NH₂/NH-terminated β-Si₃N₄(101̄0) (4.5 NH₂/nm², 4.5 NH/nm²), etch step (*N)Si(OH)3 + H2O(g) + H2O(g) → *NH + H2O(g) + Si(OH)4(g) (H2O breaking the last Si-N back bond, with a second H2O as the proton's relay; once the site has reacted with 2 H2O; the site also has a dative bond to *NH2), 1.32 nm² cell
functional: r²SCAN+rVV10
bond length d_N–H in the product for the bond formed in the reaction: 1.01 Å